First-principles data

Within r²SCAN+rVV10, tetragonal BaTiO3(100) grown on hexagonal MoS2(0001) is found to have an ideal work of separation of 0.51 J m-2 and a shortest film–substrate distance of 2.86 angstrom.